Calculated properties

Crystal & Symmetry & System & Method & Ground-state Bader charge of Sn [e] & Δq$_{Bader}$(Sn) relative to the pristine bulk [e] \\
\hline
alpha-SnO & P4/nmm & F on O's site next to a vacancy of O, charge +1, atom: Sn with 2 O at 2.16 to 2.24 Å and 1 F at 2.43 Å, 2.2 Å from the defect & DFT-r2SCAN & 0.91 & -0.41 \\